{"compound": "Zn2Sc", "space_group": "#194", "system": "Mg_Zn defect (6-fold site), sublattice concentration 1/24", "method": "GGA-PBEsol", "energy of substitution [eV]": 0.7}
{"compound": "ordered In2S0.5SeTe1.5", "space_group": "#8", "system": "Sb_Te defect (site 1 of 3), sublattice concentration 1/9", "method": "PET-OMat-S (machine-learned potential)", "remark": "doubtful: it includes the strain energy of another functional's geometry", "energy of substitution [eV]": 0.9}